Computed values

- RuNiBa2O6 (Fm-3m, #225): r2SCAN+U highest magnetic moment on any atom 1.73 μB, magnetization 0.36 T, spin polarization ratio at the Fermi energy (absolute value) 100 %, energy of the lowest non-ferromagnetic order relative to the ferromagnetic state 16 meV per magnetic atom
- BeB2C2 (I-42d, #122): PBE calculated direct gap Eg^dir 1.95 eV
- CdNa2Cl4 (Cmmm, #65): r2SCAN+rVV10 cell volume per atom 24 Å³ per atom
- half-Heusler PbPdZr: r2SCAN cell volume per atom 22 Å³ per atom
- ordered AgTe0.5S1.5 (Cc, #9): r2SCAN+rVV10 total magnetic moment per atom 0.0 μB/atom
- Dy2CaBaSe4S (Cmcm, #63): PBE ρ_calc 5.57 g/cm^3
- VCaNaF5 (C2/m, #12): r2SCAN+U energy of the lowest non-ferromagnetic order relative to the ferromagnetic state -51 meV per magnetic atom
- CuYOS (P4/nmm, #129): r2SCAN heat of formation -2.2 eV atom⁻¹